With transition-state theory on optB88-vdW//r²SCAN+rVV10, we obtain for the reaction Ru(dmbd)(CO)3 → RuC9H10O3* (in which its C bonds to the surface's O; Ru(dmbd)(CO)3 = tricarbonyl(2,3-dimethylbutadiene)ruthenium) on hydroxylated monoclinic ZrO2(-111), with 4.5 bridging OH per nm² (1.33 nm² cell, gas at 10 Pa) (remark: r2SCAN+rVV10 missed its lab check on sticking probabilities; with estimated vibrations) an Arrhenius E_a of the reaction from the adsorbed state at 250 °C of 0.95 eV, a log10(k/s⁻¹) from the adsorbed state at 250 °C of 1.5, a log10 k_r (reverse reaction, k_r in s⁻¹) at 250 °C of 7.0 and a log₁₀ of the forward reaction rate per surface site (s⁻¹) at 250 °C, back reaction ignored of -3.7.